V2AlN(11-20) surface (space group P63/mmc), 5.7 Å film / HSEsol / work function Φ: 3.82 eV
TaPd (space group P4/nmm), (110) surface, 11.6 Å film / DFT-PBEsol / work function Φ: 4.68 eV
Y3Pt2AuZn3, (10-10)-oriented film, about 13 Å thick, with La for the outermost Y / rVV10 / work function Φ: 3.14 eV
Zr4GaSi(101) surface (space group P4/mcc), 4.1 Å film / DFT-HSE06 / work function Φ: 3.61 eV
Pt4Cu3(100) surface (space group I4/mmm), 5.4 Å film / DFT-r2SCAN / work function Φ: 5.27 eV
MgNbRuAl(110) surface (space group F-43m), 8.8 Å film / WC / work function Φ: 3.83 eV
Fe2CuAl3 (space group P4/mmm), (110) surface, 6.1 Å film / DFT (LDA) / work function Φ: 4.97 eV
La8Zn(110) surface (space group I4/mmm), 7.5 Å film / HSEsol / work function Φ: 2.91 eV
IrPt(100) surface (space group P4/nmm), 5.5 Å film / r2SCAN+SOC / work function Φ: 5.57 eV
Mo2Sb3(100) surface (space group C2/m), 5.9 Å film / r2SCAN+SOC / work function Φ: 5.01 eV
Sc2Ag3Ga2(100) surface (space group Cmmm), 10.3 Å film / DFT-PBEsol (remark: doubtful: the differences between the cells may be largely numerical noise or rounding) / work function Φ: 3.93 eV
Pd2AuCu2(001) surface (space group C2/m), 12.9 Å film / r2SCAN+SOC / work function Φ: 4.57 eV